Formula & Symmetry & Theory & Result \\
\hline
Cs$_{4}$Pb$_{3}$P$_{4}$S$_{15}$ & No. 1 & r2SCAN meta-GGA & density ρ 3.70 g/cc; E$_{coh}$ per atom 3.48 eV/atom \\
PbLu$_{2}$TiO$_{6}$ (lead lutetium titanium oxide) & No. 11 & r2SCAN meta-GGA & formation energy per atom -3.2 eV/atom \\